Q: What does DFT-r2SCAN give for diffusion of the pair of substitutional Sn and a vacancy on Si sites along the Σ11 (113)[1-10] symmetric tilt grain boundary in fluorite NiSi2 (remark: not checked against measurements)?
A: The energy change on moving the defect from bulk NiSi2 to the boundary (negative if energetically favourable) is -1.46 eV.